Simulation summary

crystal & case & method & remark & passivation reaction energy (negative if exothermic) exchanging atoms with N2 molecules and O2 molecules (Fermi level at mid-gap of amorphous Al2O3) [eV] \\
\hline
O vacancy with 2 N in place of 2 O beside it near the interface of amorphous Al$_{2}$O$_{3}$ on amorphous SiO$_{2}$ & 1.2 Å from interface 1 on the amorphous Al$_{2}$O$_{3}$ side & HSE06 & one site in one model; a nearby site is lower; a lower state of another sort isn't counted; includes a wider rearrangement of the stack; a lower structure may be missing; not checked against measurements & 6.47 \\